DFT results

| crystal | space group | method | formation energy per atom [eV per atom] |
|---|---|---|---|
| InSi₂Sb | I4̄2d, #122 | r2SCAN+rVV10 | 0.22 |
| In₃C | P2₁/c, #14 | r2SCAN meta-GGA | 0.03 |
| Cu₃As₂ | P2/m, #10 | r2SCAN+rVV10 | 0.04 |
| WCu₃As₄ | Cmc2₁, #36 | r2SCAN+rVV10 | 0.09 |